Computed values

Within optB86b-vdW, TaMn2 (P63/mmc) is found to have a Ta spin moment of 0.01 μ_B and a Mn spin moment of 0.83 μ_B.
C15 TaV2 (Fd-3m) was studied in optB88-vdW, where its Ta spin moment equals 0.00 μ_B and its V spin moment equals 0.00 μ_B.
Within r2SCAN+D3, TaFe2 (P63/mmc) is found to have a Ta spin moment of 0.26 μ_B and a Fe spin moment of 2.51 μ_B.